## clean Cu(111) surface, reaction HfCp(NMe2)3 → C11H22HfN3* + H* (by C-H scission; HfCp(NMe2)3 = (cyclopentadienyl)tris(dimethylamido)hafnium) at a full inhibitor layer of ethanol (bound by EtOH → C2H5O* + ½ H2; 4.7 per nm²), 1.48 nm² cell
r2SCAN+rVV10 results
remark: the inhibitors move aside, over an unknown barrier
length of the reacting C–H bond in the transition-state structure: 2.07 Å
length of the reacting H–Cu bond in the transition-state structure: 1.75 Å
length of the reacting C–Cu bond in the transition-state structure: 3.13 Å

## Al(CH<sub>3</sub>)<sub>2</sub>Cl + Zn(C<sub>2</sub>H<sub>5</sub>)<sub>2</sub> → Al(C<sub>2</sub>H<sub>5</sub>)(CH<sub>3</sub>)Cl + Zn(C<sub>2</sub>H<sub>5</sub>)(CH<sub>3</sub>) (gas-phase ligand exchange)
ωB97X-D3(BJ) results
ΔS<sub>rxn</sub> at 298 K and 1 bar: 2.7 J/(mol K)
zero-point vibrational energy contribution to the heat of reaction: 0.2 kJ/mol

## Ga<sub>2</sub>O<sub>3</sub> in the amorphous phase, Ga atom (neighbours O at 1.82, 1.85, 1.90, 1.92 and 2.25 Å; nearest metal Ga at 2.82 Å; 4.59 Å from the defect) at an O vacancy (charge +1; the missing O was bonded to 3 Ga; nearest metals Ga at 1.9 Å, Ga at 2.2 Å, Ga at 2.6 Å, Ga at 2.7 Å and Ga at 2.9 Å)
r²SCAN results
remark: not checked against measurements; a learned potential made the glass; this method's Ga and In couplings were 30 to 70% too small in two measured radicals; the isotropic part lacks core polarization; this form is never the stable one in HSE06
A<sub>iso</sub>(⁶⁹Ga): 137 MHz
⁶⁹Ga principal HFCC (smallest in magnitude): 133 MHz
⁶⁹Ga hyperfine tensor eigenvalue of second-largest magnitude: 133 MHz
largest-magnitude ⁶⁹Ga A-tensor principal component: 146 MHz

## bare amorphous InGaZnO<sub>4</sub> substrate, surface Zn atom (bonded to 3 O, and to O of the adsorbate; 1.6 Å below the adsorbate-free surface's top heavy atom) beside reacted HCOOH (split into CHO2 (on In and Zn) and H (on O)), coverage 0.86 per nm²
r2SCAN ΔSCF on r2SCAN+rVV10 geometries results
remark: its lab check passed, but had no case like this; one small patch, and a learned potential made the glass; its calibration, in a metal, may not carry over; other products may be lower
binding energy E<sub>b</sub> of the zinc 2p3/2 level with respect to the vacuum level of the surface without adsorbates (calibrated to one measured line): 1027.64 eV